crystal  case  method  remark  longitudinal sound speed along c at open circuit [km/s]
wz-AlN with a cation-site Sc concentration of 16.7%  (0001) film, +1% biaxial strain, one Al40Sc8N48 SQS  r2SCAN+rVV10  not checked against measurements  9.68
wz-AlN with a cation-site Sc concentration of 8.33%  (0001) film, +2% biaxial strain, one Al44Sc4N48 SQS  LDA  not checked against measurements  9.79
wz-GaN with a cation-site Y concentration of 16.7%  (0001) film, +2% biaxial strain, one Ga40Y8N48 SQS  r2SCAN+rVV10  not checked against measurements  7.01
wz-GaN:Ca,Sn with 16.7% Ca and 16.7% Sn as percentages of all cation sites  fully relaxed, single Ga32Ca8Sn8N48 SQS  LDA  not checked against measurements; the gap is narrow, which makes responses unsure  6.84
wurtzite AlN with Y on 33.3% of the cation sites  (0001) film at -1% biaxial strain, one quasi-random Al32Y16N48 cell  LDA  not checked against measurements  7.95
wz-Al0.67Sc0.33N with a cation-site La concentration of 16.7%  (0001) film, -2% biaxial strain, one Al24Sc16La8N48 SQS  r2SCAN  not checked against measurements  7.53
wurtzite ZnO with Mg on 50% of the cation sites, with the dopants filling whole columns along c  stress-free, Zn24Mg24O48 cell  LDA  not checked against measurements  7.10
wz-AlN with a cation-site Gd concentration of 8.33%  (0001) film, -1% biaxial strain, one Al44Gd4N48 SQS  PBEsol  not checked against measurements  9.44
wurtzite ZnO with Cd on 50% of the cation sites  stress-free, one quasi-random Zn24Cd24O48 cell  r2SCAN+rVV10  not checked against measurements; the gap is narrow, which makes responses unsure  5.20
wz-AlN:Zn,Ti with 4.17% Zn and 4.17% Ti as percentages of all cation sites  fully relaxed, single Al44Zn2Ti2N48 SQS  r2SCAN  -  10.62
wz-AlN:Ca,Zr with 8.33% Ca and 8.33% Zr as percentages of all cation sites  (0001) film, +3% biaxial strain, one Al40Ca4Zr4N48 SQS  r2SCAN  not checked against measurements  9.03
wurtzite Al0.75Sc0.25N with Gd on 4.17% of the cation sites  stress-free, one quasi-random Al34Sc12Gd2N48 cell  PBEsol  -  8.50
wurtzite AlN with B on 16.7% of the cation sites  (0001) film at +2% biaxial strain, one quasi-random Al40B8N48 cell  r2SCAN  not checked against measurements  10.99
wz-AlN:Mg,W with 6.25% Mg and 2.08% W as percentages of all cation sites  fully relaxed, single Al44Mg3WN48 SQS  PBEsol  -  9.95
wurtzite AlN with Zn on 16.7% of the cation sites and Hf on 16.7% of the cation sites  (0001) film at +1% biaxial strain, one quasi-random Al32Zn8Hf8N48 cell  r2SCAN+rVV10  not checked against measurements  7.41
wz-AlN with a cation-site Lu concentration of 16.7%  (0001) film, -2% biaxial strain, one Al40Lu8N48 SQS  LDA  not checked against measurements  8.34